First-principles data

1. Al2GaIn3As6 (No. 8), Sn_In defect (site 2 of 3), substituted fraction x = 1/9: HSE06 calculated widest gap near the Fermi level 0.933 eV, calculated gap between filled and empty levels 0.000 eV
2. CsMg2Zn2As3 (P-4m2), neutral Mg vacancy, 32-atom cell: LDA calculated widest gap near the Fermi level 0.730 eV, calculated gap between filled and empty levels 0.000 eV
3. cubic yttrium oxide (No. 206), Sn_Y defect (site 1 of 2), substituted fraction x = 1/16: GW (G0W0 from HSE06) calculated widest gap near the Fermi level 2.987 eV, calculated gap between filled and empty levels 1.610 eV [experimental value: undoped Y2O3 (Ia-3): band gap 5.6 eV (approximate value)]
4. alpha-lithium antimonide, Hg_Li defect (9-fold site), x_Hg = 16.7%: LDA calculated widest gap near the Fermi level 0.495 eV, calculated gap between filled and empty levels 0.000 eV [experimental value: undoped Li3Sb (α, Na3As type, P63/mmc): band gap 1.0 eV (thermal gap, approximate)]
5. ScBr2I (No. 12), Y_Sc defect, substituted fraction x = 1/8: rVV10 calculated widest gap near the Fermi level 2.248 eV, calculated gap between filled and empty levels 2.248 eV
6. Al3Ga3N4P2 (No. 115), C_P defect, substituted fraction x = 1/8: HSE06 calculated widest gap near the Fermi level 0.903 eV, calculated gap between filled and empty levels 0.000 eV
7. Ga5InP2As4 (No. 8), neutral Ga_As defect (site 2 of 4), 36 atoms per supercell: HSE06 calculated widest gap near the Fermi level 0.215 eV, calculated gap between filled and empty levels 0.215 eV, largest spin moment on one atom 0.000 μB
8. M'-lutetium tantalate (No. 13), Cr_Lu defect, substituted fraction x = 1/4: HISS calculated widest gap near the Fermi level 5.773 eV, calculated gap between filled and empty levels 5.773 eV, net spin moment of the cell 3 μB, largest spin moment on one atom 2.495 μB
9. AgBiW2O8 (C2/m), neutral W vacancy (4-fold site), 24-atom cell: HSE06 (remark: doubtful) calculated widest gap near the Fermi level 1.310 eV
10. BaSe2S (No. 113), Ca_Ba defect, substituted fraction x = 1/8: GW (G0W0 from HSE06) calculated widest gap near the Fermi level 2.603 eV, calculated gap between filled and empty levels 2.603 eV
11. KAgO2 (Pmmm): AM05 calculated widest gap near the Fermi level 0.623 eV, calculated gap between filled and empty levels 0.623 eV
12. KBr2Cl (No. 8), Te_Br defect (3-fold site), substituted fraction x = 1/16: HSE06 (remark: doubtful: it relaxed to a cell whose proportions differ from the given one's by over 8%) calculated widest gap near the Fermi level 1.463 eV, calculated gap between filled and empty levels 1.463 eV, net spin moment of the cell 1 μB, largest spin moment on one atom 0.404 μB